Calculated properties

Calculations on the elementary step Ta(CH3)3Cl2(ads) + H(ads) → Ta(CH3)3Cl(ads) + HCl(ads) on the Al-terminated (110) surface of Al3Ta with harmonic transition-state theory on optB88-vdW//rev-vdW-DF2 (remark: the same calculation in rev-vdW-DF2 missed its lab check on barriers; only an estimate, as no saddle converged) yield a log10 of the backward rate constant in s⁻¹ (300 °C, per site at unit coverages) of 5.3.
With harmonic transition-state theory on rev-vdW-DF2, we obtain for the reaction Ti(CH3)* + H* → Ti* + CH4* on N/Ti-terminated TiN(100) (remark: this method missed its lab check on barriers; the saddle is only one stage's, and another may be higher; DFT didn't follow the whole path) a log10 of the backward rate constant in s⁻¹ (300 °C, per site at unit coverages) of 10.3.
Calculations on *AlHF2 → *AlF2 + *H over Ir(111) with harmonic transition-state theory on rev-vdW-DF2 (remark: this method missed its lab check on barriers; no saddle was found on the path) yield a log10 of the backward rate constant in s⁻¹ (300 °C, per site at unit coverages) of 13.0 and a log10 of the reaction probability per collision from the gas (300 °C) of 0.0.
Calculations on the reaction AlH(hfac)* → AlH* + hfac* on Al-terminated θ-CuAl2(001) (hfac: hexafluoroacetylacetonate) with harmonic transition-state theory on r2SCAN+rVV10//rev-vdW-DF2 (remark: the same calculation in rev-vdW-DF2 missed its lab check on barriers; the surface itself rearranges; the barrier may be too low, as DFT didn't follow the whole path; DFT didn't follow the whole path) yield a log10 of the backward rate constant in s⁻¹ (300 °C, per site at unit coverages) of 3.0.
Calculations on Rh(CH3NC(CH3)NCH2)(CO)2(ads) → Rh(CO)2(ads) + CH3NC(CH3)NCH2(ads) on Rh(111) with harmonic transition-state theory on rev-vdW-DF2 (remark: this method missed its lab check on barriers) yield a log10 of the backward rate constant in s⁻¹ (300 °C, per site at unit coverages) of 8.6.
With harmonic transition-state theory on RPBE//rev-vdW-DF2, we obtain for TiF(ads) → Ti(ads) + F(ads) on mixed Si/Ti-terminated Ti5Si3(0001) (remark: its magnetic state may differ from rev-vdW-DF2's; the program warned about an electronic state) a log10 of the backward rate constant in s⁻¹ (300 °C, per site at unit coverages) of 5.7.
With harmonic transition-state theory on RPBE//rev-vdW-DF2, we obtain for SiHN(C(CH3)(NCH3))(CH3)* + H* formation from SiH2N(C(CH3)(NCH3))(CH3)* on (111)-oriented, Ni/Si-terminated NiSi (remark: the surface itself rearranges; the barrier may be too low, as DFT didn't follow the whole path) a log10 of the backward rate constant in s⁻¹ (300 °C, per site at unit coverages) of 7.0.
Calculations on the dissociation of adsorbed CH3CH2CH3 into adsorbed CH3CH2CH2 and H on Mo/Si-terminated tetragonal MoSi2(110) with harmonic transition-state theory on RPBE//rev-vdW-DF2 yield a log10 of the backward rate constant in s⁻¹ (300 °C, per site at unit coverages) of 8.5 and a log10 of the reaction probability per collision from the gas (300 °C) of -14.5.